Calculated properties

crystal, system, functional, remark, quadrupole coupling C_Q of ¹⁷O [MHz]
underdense amorphous InGaZnO4 of density 4.75 g/cm³, "O atom (bonded to 1 In, 1 Ga and 1 Zn at 1.83 to 2.04 Å), quenched sample no. 3, free of defects", LAK on r2SCAN geometries, such values missed their lab check; a learned potential made the glass, 4.68